Calculated properties

Q: What does GGA-PBEsol give for MgIrP (P-6m2) (remark: doubtful)?
A: The Fermi-surface average of v_F is 6.012 10⁵ m/s.